DFT results

1. Se for Ge in the film (site 5, with 3 Ti, 1 Ge and 1 Si as neighbours) at a contact of amorphous Ti0.50(Si,Ge)0.50 on Si0.5Ge0.5, wide sample 10: r2SCAN (VASP, relaxed) impurity segregation energy from the bulk -2.80 eV, change in electron Schottky barrier height -0.0355 eV, volume increase due to the dopant -0.159 Å³
2. gallium impurity occupying silicon site 1 in plane 3, surrounded by 4 Si, at an amorphous Ti0.50Si0.50 contact on silicon (sample 1): r2SCAN (VASP, relaxed) impurity segregation energy from the bulk -1.17 eV, change in electron Schottky barrier height 0.241 eV, volume increase due to the dopant -0.186 Å³
3. selenium impurity occupying silicon site 1 in plane 1, surrounded by 4 Si, at an amorphous Ti0.50Si0.50 contact on silicon (sample 18): PET-MAD (a learned potential, unrelaxed) impurity segregation energy from the bulk -0.372 eV
4. boron impurity occupying silicon site 4 in plane 3, surrounded by 4 Si, at an amorphous Ti0.50Si0.50 contact on silicon (sample 14): HSE06 with spin–orbit coupling impurity segregation energy from the bulk -0.795 eV, change in electron Schottky barrier height 0.352 eV
5. Sb in a void of the film (site 1, with 3 Ti and 5 Si as neighbours) at a contact of amorphous Ti0.50Si0.50 on Si, sample 11: r2SCAN (VASP, relaxed, spin orbit: False) impurity segregation energy from the bulk -0.477 eV, change in electron Schottky barrier height -0.0456 eV, volume increase due to the dopant 19.3 Å³
6. sulfur dopant replacing germanium at site 5 of atomic plane 3 (coordinated by 2 Ge and 2 Si) at the interface between Si0.5Ge0.5 and amorphous Ti0.50(Si,Ge)0.50, wide sample 7: r2SCAN (VASP, relaxed) impurity segregation energy from the bulk -1.66 eV, change in electron Schottky barrier height -0.296 eV, volume increase due to the dopant -4.40 Å³
7. Sb for Ge in plane 3 (site 4, with 1 Ti, 1 Ge and 3 Si as neighbours) at a contact of amorphous Ti0.33(Si,Ge)0.67 on Si0.5Ge0.5, sample 4: r2SCAN (VASP, relaxed) impurity segregation energy from the bulk -0.388 eV, change in electron Schottky barrier height -0.203 eV, volume increase due to the dopant 4.50 Å³
8. P impurity occupying Si site 3 in atomic plane 1 of an amorphous Ti0.62(Si,Ge)0.38 contact to Si0.5Ge0.5 (sample 1, neighbouring atoms: 2 Ti, 1 Ge and 2 Si): r2SCAN (VASP, relaxed) impurity segregation energy from the bulk -1.22 eV, change in electron Schottky barrier height -0.190 eV, volume increase due to the dopant -1.94 Å³